First-principles data

[DFT-r2SCAN] triclinic TlCuMg₁₇Cd₅S₂₄(021̄) surface (No. 1): surface formation energy = 0.61 J/m²
[DFT-r2SCAN] tetragonal Tl₂AlF₅ (No. 123): shear modulus of elasticity = 16 GPa, modulus of elasticity = 41 GPa
[DFT-r2SCAN] rhombohedral CsSc₄GeS₄ (No. 166): ΔEf = -1.82 eV/atom
[DFT-HSE06] monoclinic lithium zinc orthogermanate (Li₂ZnGeO₄) (No. 7): calculated electronic band gap = 5.09 eV
[r²SCAN+rVV10] trigonal Ag₂Pt₃TiSe₆ (No. 164): mean atomic volume = 20.2 A^3/atom
[r²SCAN+rVV10] hexagonal InAlS₂ (No. 186): shear modulus of elasticity = 20 GPa, modulus of elasticity = 51 GPa
[r²SCAN, against HSE06's band edges] Mg10Zn5RuF32 (Pmmm), interstitial H: acceptor level position above Ev = 0.40 eV, deepest defect level measured from the nearest band edge = 0.40 eV, formation energy of H_i⁺ at the VBM = 1.75 eV
[DFT-r2SCAN] monoclinic MgAl₄GeN₆ (No. 4): ΔEf = -1.32 eV/atom
[DFT-HSE06] monoclinic Zn₁₂ScZrTi₄O₇N₁₁ (No. 7): mean atomic volume = 12.3 A^3/atom
[r²SCAN+rVV10] orthorhombic beryllium telluride (BeTe) (No. 58): ΔEf = -0.38 eV/atom
[DFT-HSE06] cubic Sc₃TiRh₄BiTe₃ (No. 215): calculated minimum direct band gap = 1.39 eV, calculated band gap including spin-orbit coupling = 1.04 eV
[DFT-r2SCAN] monoclinic Mg₂SbN₃ (No. 15): mean atomic volume = 10.6 A^3/atom
[DFT-r2SCAN] cubic Rh₂FeIn (No. 225): maximum local moment m_max = 3.49 μB, μ0M = 0.88 T, abs(P(EF)) = 62 %, energy of the lowest non-ferromagnetic order relative to the ferromagnetic state = 111 meV per magnetic atom
[DFT-HSE06] monoclinic Mg₃ZnInSbTe₄ (No. 8): calculated electronic band gap = 2.07 eV
[r²SCAN+rVV10] tetragonal CsNa₂Th₄Mg₆P₆N₄F (No. 139): net magnetization = 0.00 μ_B/atom
[DFT-r2SCAN] tetragonal LiYC (No. 131), no spin: crystallographic density Dx = 3.61 g/cm³, cohesive energy of the solid = 4.56 eV/atom